According to r2SCAN + SOC, the potassium sulfide K2S [P63/mmc] has a valence-band spin splitting of 0.00 meV, a VB spin-splitting coefficient α of 0.00 eV Å, a conduction-electron spin splitting of 0.00 meV and a conduction-band spin-splitting constant α of 0.00 eV Å.

At the r2SCAN meta-GGA level, Ba3Ca5 intermetallic [R-3m] shows an electron count per formula unit in the interstitial region of 0.26.

According to r2SCAN meta-GGA, Mg4Pd3In8 intermetallic [P-4m2] has a volume per atom of 21.6 Å3/atom.

According to r2SCAN+rVV10, Sn3As2S6 [P-3] has a volume per atom of 24.9 Å3/atom.

At the r2SCAN+rVV10 level, BaGdAgPo3 [Cmcm] shows an electric field gradient V_zz at Ba of -2.52 ×10²¹ V/m², a (V_xx − V_yy)/V_zz at the Ba site of 0.14, an abs(C_Q) for Ba of 14.4 MHz, a highest Ba NQR frequency of 7.21 MHz, an electric field gradient V_zz at Gd of 3.10 ×10²¹ V/m² and a (V_xx − V_yy)/V_zz at the Gd site of 0.80.

According to r2SCAN meta-GGA, Ni3Cu4 intermetallic [I4/mmm] has a compression modulus of 187 GPa.

At the r2SCAN meta-GGA level, the ruthenium zinc silicide Ru4ZnSi3 [P4/mmm] shows a ρ × λ (worst axis) of 10.2 ×10⁻¹⁶ Ω m².

At the r2SCAN meta-GGA level, Li2In5 intermetallic [P4/mbm] shows an electric field gradient V_zz at Li of -0.01 ×10²¹ V/m².

According to r2SCAN+rVV10, the 189Os Mössbauer spectrum of cesium lanthanum osmium bromide Cs4La6OsBr13 [P-1] has an Os Mössbauer isomer shift with respect to the ¹⁸⁹Ir source of -3.25 mm/s.

At the r2SCAN meta-GGA level, YPt2Ge2 [C2/m] shows a volume-normalised absorption cross-section of a small spherical particle in water over 400–700 nm of 18 μm²/μm³ and a volume-normalised absorption cross-section of a small spherical particle in water over 700–1350 nm of 5.8 μm²/μm³.

At the r2SCAN shifted to the HSE06 gap level, CaSi2O5 [P-1] shows an E_onset (direct absorption, α = 1/μm) of 7.47 eV, a calculated absorption onset relative to the band gap of 0.53 eV, an E_onset (direct absorption, α = 10/μm) of 8.40 eV, an absorption coefficient at 589 nm from direct transitions of 0.00 per μm and an ideal solar cell efficiency for a 0.5 μm thick absorber with direct absorption only of 0.0 %.

At the r2SCAN meta-GGA level, Y3Rh2In3 intermetallic [P-62m] shows a 4d-projected local density of states at the Fermi level per eV per yttrium atom of 0.51, a 4d-projected local density of states at the Fermi level per eV per rhodium atom of 0.37, a 5s-projected local density of states at the Fermi level per eV per indium atom of 0.032 and a 5p-projected local density of states at the Fermi level per eV per indium atom of 0.57.

According to r2SCAN meta-GGA, YRuGa2 intermetallic [P21/m] has a DOS at the Fermi level of 0.48 per eV per atom.

At the r2SCAN meta-GGA level, the calcium nickel platinum silicide Ca2NiPt3Si4 [P-4m2] (remark: metallic, and in good metals electrons carry most of the heat) shows a Pugh's ratio B/G of 2.99, a longitudinal wave speed c_L of 4.86 km/s, a shear-wave speed c_s of 2.34 km/s, a Debye sound velocity v_D of 2.63 km/s, a Debye characteristic temperature of 305 K and a theoretical minimum κ_L of 0.81 W m-1 K-1.

According to r2SCAN shifted to the HSE06 gap, the cesium cadmium fluoride Cs2Cd3F8 [C2/m] has a refractive index at 589 nm in a direction 8° from the a axis of 1.48, a principal refractive index at 589 nm (axis nearly normal to the ab plane) of 1.48 and a refractive index for 589 nm light polarised parallel to the b-axis of 1.49.

At the r2SCAN+rVV10 level, RbBiSeS [R3m] shows a ΔH_f of -0.90 eV per atom.

According to r2SCAN meta-GGA, ordered CaIn0.75Al0.25 [P4/mmm] has a nearest-neighbour bond length d(Ca–Al) of 3.25 angstrom and a nearest-neighbour bond length d(Ca–In) of 3.31 angstrom.

According to r2SCAN meta-GGA, Ba3Cu4Zn2 intermetallic [C2/m] has a ρ × λ (worst axis) of 38.6 ×10⁻¹⁶ Ω m².

According to r2SCAN meta-GGA, K3UO2F5 [I41/a] has an energy offset of the second conduction band from the first of 0.00 eV, a m_h* of 19 m_0, a density of states effective mass of holes of 18 m_0, a N_v at 300 K of 2e+21 cm^-3 and a splitting of the top two valence bands of 0.00 eV.

According to r2SCAN+rVV10, Rb2SrUS4 [P2/m] has a mean atoms-in-molecules (AIM) charge on Rb of 0.80 e, a mean atoms-in-molecules (AIM) charge on Sr of 1.52 e, a mean atoms-in-molecules (AIM) charge on U of 2.13 e and a mean atoms-in-molecules (AIM) charge on S of -1.31 e.

According to r2SCAN+rVV10, the calcium thorium bromide CaThBr6 [C2/m] has a m_e* along b of 16 m_0, a conduction-band effective mass at 10° from [101] of 21 m_0 and a conduction-band effective mass at 10° from [10−1] of 48 m_0.

At the r2SCAN meta-GGA level, MoPt12Cu3 [P4/mmm] shows a nearest-neighbour bond length d(Pt–Cu) of 2.71 angstrom, a shortest Pt–Pt distance of 2.73 angstrom and a nearest-neighbour bond length d(Mo–Pt) of 2.75 angstrom.

According to r2SCAN meta-GGA, half-Heusler TaCoSn [F-43m] has a tin 5p occupation number per atom of 3.1 and a tin 5p band centre (filled states only, valence band top at zero) of -2.76 eV.

At the HSE06 hybrid DFT level, C4H6B12Cs2I12N2 [C2/m] shows a calculated smallest valence-to-conduction band separation at the same k-point of 2.98 eV, a calculated SOC-corrected band gap of 2.67 eV and a calculated minimum direct band gap with spin-orbit coupling of 2.89 eV.

According to r2SCAN shifted to the HSE06 gap, Pb2EuSbO6 [R-3] has a calculated absorption onset relative to the band gap of 0.10 eV, an E_onset (direct absorption, α = 10/μm) of 2.72 eV, an absorption coefficient at 589 nm from direct transitions of 0.00 per μm and an ideal solar cell efficiency for a 0.5 μm thick absorber with direct absorption only of 9.9 %.

At the r2SCAN meta-GGA level, Ti6Ge2Sb [P-62m] shows an unscreened Drude plasma energy of 2.11 eV, a smallest eigenvalue of the unscreened plasma frequency tensor of 1.54 eV, a position of the lowest plasmon resonance of 17.79 eV, a plasmonic FOM (−Re ε/Im ε) at 633 nm of 0.30, an α_s (opaque sample) of 44 % and a VLT (10 nm film) of 34 %.

According to r2SCAN meta-GGA, ordered YIn0.8Al0.2 [P4/mmm] has a width of the hyperbolic frequency range of 0.00 eV and an average imaginary part of the interband relative permittivity (800–2500 nm) of 30.

According to r2SCAN meta-GGA, ReSi2O3(PO4)3 [P-1] has a mean atoms-in-molecules (AIM) charge on Re of 3.13 e, a mean atoms-in-molecules (AIM) charge on Si of 3.38 e, a mean atoms-in-molecules (AIM) charge on P of 3.93 e and a mean atoms-in-molecules (AIM) charge on O of -1.45 e.

According to r2SCAN meta-GGA, La3Pd2Zn4 intermetallic [C2/m] has a ΔH_f of -0.59 eV per atom.

At the r2SCAN+rVV10 level, Ba2InTeS5 [Cmc21] shows a barium 5p occupation number per atom of 6.0, a DOS-weighted average of E − E_F over occupied Ba 5p states of -13.12 eV, an indium 5s occupation number per atom of 1.0, a DOS-weighted average of E − E_F over occupied In 5s states of -7.13 eV, an indium 5p occupation number per atom of 1.6 and a tellurium 5s occupation number per atom of 1.9.

According to r2SCAN shifted to the HSE06 gap, the radium strontium plutonium oxide Ra2SrPuO6 [P21/c] has a refractive index n (λ → ∞) of 1.99, an optical permittivity ε_opt of 3.95, a real part of the complex refractive index at 589 nm of 2.03, a Δn (long-wavelength limit) of 0.021, a birefringence Δn at 589 nm of 0.030 and a V-number of 27.

At the r2SCAN+rVV10 shifted to the HSE06 gap level, the francium silver indium bromide Fr2AgInBr6 [Fm-3m] shows an absorption coefficient at 589 nm from direct transitions of 0.78 per μm and an ideal solar cell efficiency for a 0.5 μm thick absorber with direct absorption only of 15.2 %.